First-principles data

According to PBE, trigonal VCrLiF6 [P-31c] has a formation energy of -2.69 eV per atom. According to r2SCAN, orthorhombic Mn2YCP [Cmcm] has a formation energy of -0.73 eV per atom. According to r2SCAN, Zr2CuIn8 [P4/mmm] (no spin) has a formation energy of -0.20 eV per atom. At the r2SCAN+U level, monoclinic UYSr2O6 [P21/c] shows a formation energy of -3.61 eV per atom. According to r2SCAN, MnIr2S4 [Fd-3m] has a formation energy of -0.68 eV per atom. At the r2SCAN+rVV10 level, BaCu2O2Br [I4/m] shows a formation energy of -1.48 eV per atom. According to r2SCAN, monoclinic Al2BeSiN4 [Pc] has a formation energy of -1.50 eV per atom. At the PBEsol level, orthorhombic TiP2 (titanium diphosphide) [Pnma] shows a formation energy of -0.96 eV per atom. According to r2SCANh, wulfenite (PbMoO4) [I41/a] has a formation energy of -1.94 eV per atom. In the lab, PbMoO4 (I41/a) shows a formation enthalpy of -1051.9 kJ/mol (wulfenite, 298.15 K). According to r2SCAN, monoclinic WPb2CaO6 [Pc] has a formation energy of -2.19 eV per atom. At the r2SCANh level, ilmenite-type cadmium metastannate shows a formation energy of -1.64 eV per atom. According to r2SCAN, NaLuP2S6 [P-1] has a formation energy of -1.05 eV per atom. At the r2SCAN level, LiHS [C2] shows a formation energy of -0.87 eV per atom. When LiHS (phase not stated) is measured, the formation enthalpy is -254.4 kJ/mol. At the HSE06 level, quartz-type boron phosphate [P3121] shows a formation energy of -2.38 eV per atom. At the r2SCAN level, orthorhombic Na2FeO5P [Pbcn] shows a formation energy of -2.18 eV per atom. According to r2SCAN, tetragonal Zr2Si (dizirconium silicide) [I4/mcm] has a formation energy of -0.83 eV per atom. Experimentally, it has a formation enthalpy of -50 kcal/mol (CuAl2 type, 298 K). According to r2SCAN, tetragonal Mo2NiO6 [P42/mnm] has a formation energy of -1.91 eV per atom. According to r2SCAN+U, orthorhombic FeLiNaO3 [Fdd2] has a formation energy of -1.73 eV per atom. At the r2SCAN+rVV10 level, monoclinic AuCsTeS2 [C2/c] shows a formation energy of -0.56 eV per atom. At the r2SCAN level, Eu2YAgSe4 [I4/mmm] shows a formation energy of -1.84 eV per atom. At the r2SCAN level, W4MnFeB4 [P4/m] shows a formation energy of -0.41 eV per atom. At the PBE level, tetragonal GaIr2Sc [I4/mmm] shows a formation energy of -0.76 eV per atom. According to r2SCAN, trigonal NbTaMgBa3O9 [P3m1] has a formation energy of -3.26 eV per atom. According to r2SCAN+rVV10, AgAuF4 [I4/mcm] has a formation energy of -1.29 eV per atom. According to r2SCAN+rVV10, KRuO3 [R-3c] has a formation energy of -1.43 eV per atom. At the r2SCAN+U level, Fe5O4(BO3)2 [P1] shows a formation energy of -1.86 eV per atom. According to r2SCAN, hexagonal Os7Ti6P5 [P-6] has a formation energy of -0.75 eV per atom. At the PBE level, tetragonal Os2Ta2Ti [I4/mmm] shows a formation energy of -0.45 eV per atom. According to r2SCAN+U, orthorhombic CoBiF8 [Cmmm] has a formation energy of -2.00 eV per atom. According to r2SCAN+U+rVV10, cubic K2MnCl4 (potassium tetrachloromanganate(II)) [Fd-3m] has a formation energy of -1.93 eV per atom. At the r2SCAN+U level, triclinic Mn2Ni3Ca2O12 [P-1] shows a formation energy of -1.67 eV per atom. According to rev-vdW-DF2, orthorhombic LaSbTe [Pnma] has a formation energy of -1.31 eV per atom.